| formula | symmetry | case | method | remark | nearest-neighbour K–As distance, charge state -1 [Å] |
|---|---|---|---|---|---|
| cubic BAs | F-43m | interstitial K | HSE06 | this charge state isn't settled | 2.44 |